* orthorhombic Zn$_3$PAs (Pmm2): MACE-MPA-0 (machine-learned potential) wavenumber of the lowest-lying optical phonon at the Brillouin zone centre (negative if imaginary) 42.77 cm⁻¹
* monoclinic CdHg$_4$ZnS$_6$ (Cm): PET-OMat-S (machine-learned potential) wavenumber of the lowest-lying optical phonon at the Brillouin zone centre (negative if imaginary) 26.35 cm⁻¹
* WMoSTe3 (P3m1), +2.4% shear strain between [11-20] and [0001]: rVV10 wavenumber of the lowest-lying optical phonon at the Brillouin zone centre (negative if imaginary) 20.92 cm⁻¹
* hcp lanthanum metal (P6$_3$/mmc), (0001)-plane biaxial strain: -0.8%: PET-OMat-S (machine-learned potential) wavenumber of the lowest-lying optical phonon at the Brillouin zone centre (negative if imaginary) 17.25 cm⁻¹
* tetragonal TiAu$_2$ (I4/mmm): PBE wavenumber of the lowest-lying optical phonon at the Brillouin zone centre (negative if imaginary) 122.7 cm⁻¹
* L10 TiGa, (001)-plane biaxial strain: +2.4%: PBE wavenumber of the lowest-lying optical phonon at the Brillouin zone centre (negative if imaginary) 163.1 cm⁻¹
* trigonal PbZnSSe (P3m1): PBEsol wavenumber of the lowest-lying optical phonon at the Brillouin zone centre (negative if imaginary) 25.21 cm⁻¹, average high-frequency dielectric constant 8.206
* monoclinic Sc$_2$AlN$_3$ (C2/m): PET-OMat-S (machine-learned potential) wavenumber of the lowest-lying optical phonon at the Brillouin zone centre (negative if imaginary) 163.1 cm⁻¹
* tetragonal RuAl$_2$ (I4/mmm), (001)-plane biaxial strain: -1%: MACE-MPA-0 (machine-learned potential) wavenumber of the lowest-lying optical phonon at the Brillouin zone centre (negative if imaginary) 234.7 cm⁻¹
* BiSbSeTe2, sheet, +4% biaxial strain in its plane: PET-MAD-S 1.6 (machine-learned potential) wavenumber of the lowest-lying optical phonon at the Brillouin zone centre (negative if imaginary) 35.72 cm⁻¹
* TaWS4, sheet, +3.6% biaxial strain in its plane: r2SCAN wavenumber of the lowest-lying optical phonon at the Brillouin zone centre (negative if imaginary) 112.5 cm⁻¹
* monoclinic In$_2$YAlN$_4$ (Pm): PBEsol wavenumber of the lowest-lying optical phonon at the Brillouin zone centre (negative if imaginary) 83.23 cm⁻¹
* orthorhombic Al$_3$P$_2$As (Imm2), fixed Ga$_3$P$_2$As cell: PBEsol wavenumber of the lowest-lying optical phonon at the Brillouin zone centre (negative if imaginary) 103.3 cm⁻¹, average high-frequency dielectric constant 8.681, mean long-wavelength refractive index 2.946
* cubic TiAl$_2$ (Fm$\bar{3}$m): PBE wavenumber of the lowest-lying optical phonon at the Brillouin zone centre (negative if imaginary) 233.8 cm⁻¹
* cuprite dicopper oxide: MACE-MPA-0+D3(BJ) (machine-learned potential) wavenumber of the lowest-lying optical phonon at the Brillouin zone centre (negative if imaginary) 50.51 cm⁻¹
* wurtzite AlN (P63mc): WC wavenumber of the lowest-lying optical phonon at the Brillouin zone centre (negative if imaginary) 235.5 cm⁻¹
* monoclinic W$_2$Ti$_2$Si$_3$Ge (Pm): PET-OMat-S (machine-learned potential) wavenumber of the lowest-lying optical phonon at the Brillouin zone centre (negative if imaginary) 82.22 cm⁻¹
* trigonal zirconium(IV) selenide (P$\bar{3}$m1): PBE+D3(BJ) wavenumber of the lowest-lying optical phonon at the Brillouin zone centre (negative if imaginary) 108.2 cm⁻¹
* orthorhombic YSc$_2$N$_3$ (Immm), under an applied pressure of 8 GPa: r2SCAN wavenumber of the lowest-lying optical phonon at the Brillouin zone centre (negative if imaginary) 197.8 cm⁻¹
* rhombohedral GeZnTe$_2$ (R$\bar{3}$m): SevenNet-0 (machine-learned potential) wavenumber of the lowest-lying optical phonon at the Brillouin zone centre (negative if imaginary) -59.83 cm⁻¹
* TaS2, sheet, +1.2% biaxial strain in its plane: PET-OMAD-S (machine-learned potential) wavenumber of the lowest-lying optical phonon at the Brillouin zone centre (negative if imaginary) 229.6 cm⁻¹
* orthorhombic MgZn$_2$Se$_3$ (Pmm2): PBE wavenumber of the lowest-lying optical phonon at the Brillouin zone centre (negative if imaginary) 41.51 cm⁻¹
* orthorhombic zirconium orthogermanate (Cmmm): PBEsol wavenumber of the lowest-lying optical phonon at the Brillouin zone centre (negative if imaginary) 122.7 cm⁻¹, average high-frequency dielectric constant 4.936, mean long-wavelength refractive index 2.222
* I-gold monobromide, (110)-plane biaxial strain: -1%: PBE+D3(BJ) wavenumber of the lowest-lying optical phonon at the Brillouin zone centre (negative if imaginary) 10.93 cm⁻¹, average high-frequency dielectric constant 5.690